First-principles data

When the Li_{Zn}-F_{O} complex in monoclinic InGaZnO₄ [#10] (cation-ordered phase, lowest-total-energy configuration at each defect charge) is calculated with HSE06 (remark: the supercell may bias an open shell's anisotropy; not checked against measurements), the lowest principal value of the elastic dipole (positive if it expands the crystal) (charge +2, Fermi level at the valence band top) is 1.5 eV, the middle principal value of the elastic dipole (positive if it expands the crystal) (charge +2, Fermi level at the valence band top) is 5.3 eV and the highest principal value of the elastic dipole (positive if it expands the crystal) (charge +2, Fermi level at the valence band top) is 10.4 eV.

When a Laᵢ center in zinc-blende SiC (in the lowest-energy configuration along its migration path) is calculated with r²SCAN (remark: not checked against measurements), the lowest principal value of the elastic dipole (positive if it expands the crystal) (charge +3, Fermi level at the valence band top) is 23.2 eV, the middle principal value of the elastic dipole (positive if it expands the crystal) (charge +3, Fermi level at the valence band top) is 41.7 eV and the highest principal value of the elastic dipole (positive if it expands the crystal) (charge +3, Fermi level at the valence band top) is 45.2 eV.

We ran r²SCAN on a Ta_{Hf} center in o-HfO₂ [#29] (minimum-energy configuration at every charge state) (remark: the supercell may bias an open shell's anisotropy; not checked against measurements) and found that its lowest principal value of the elastic dipole (positive if it expands the crystal) (charge -1, Fermi level at the valence band top) is -0.9 eV, its middle principal value of the elastic dipole (positive if it expands the crystal) (charge -1, Fermi level at the valence band top) is 2.8 eV and its highest principal value of the elastic dipole (positive if it expands the crystal) (charge -1, Fermi level at the valence band top) is 4.6 eV.

When the Oᵢ-Zn_{Si} complex in diamond cubic Si (minimum-energy configuration at every charge state) is calculated with r²SCAN (remark: the pair may not be bound), the lowest principal value of the elastic dipole (positive if it expands the crystal) (charge -2, Fermi level at the valence band top) is 2.5 eV, the middle principal value of the elastic dipole (positive if it expands the crystal) (charge -2, Fermi level at the valence band top) is 2.6 eV and the highest principal value of the elastic dipole (positive if it expands the crystal) (charge -2, Fermi level at the valence band top) is 16.2 eV.

When the Vac_{Al}-Y_{Al} complex in wurtzite AlN [#186] (in the lowest-energy configuration along its migration path) is calculated with PBEsol (remark: a rival form or path lies close; not checked against measurements), the lowest principal value of the elastic dipole (positive if it expands the crystal) (charge -3, Fermi level at the valence band top) is -12.7 eV, the middle principal value of the elastic dipole (positive if it expands the crystal) (charge -3, Fermi level at the valence band top) is 38.4 eV and the highest principal value of the elastic dipole (positive if it expands the crystal) (charge -3, Fermi level at the valence band top) is 40.4 eV.

When Li on Ga's site next to interstitial F in wurtzite GaN [P63mc] (in its lowest form at each charge) is calculated with DD-r²SCAN (remark: not checked against measurements), the lowest principal value of the elastic dipole (positive if it expands the crystal) (charge -2, Fermi level at the valence band top) is 8.9 eV, the middle principal value of the elastic dipole (positive if it expands the crystal) (charge -2, Fermi level at the valence band top) is 11.1 eV and the highest principal value of the elastic dipole (positive if it expands the crystal) (charge -2, Fermi level at the valence band top) is 20.3 eV.

When a Sb_{Zr} center in m-ZrO₂ (minimum-energy configuration at every charge state) is calculated with DD-r²SCAN (remark: not checked against measurements), the lowest principal value of the elastic dipole (positive if it expands the crystal) (charge +1, Fermi level at the valence band top) is -9.3 eV, the middle principal value of the elastic dipole (positive if it expands the crystal) (charge +1, Fermi level at the valence band top) is -1.9 eV and the highest principal value of the elastic dipole (positive if it expands the crystal) (charge +1, Fermi level at the valence band top) is 6.2 eV.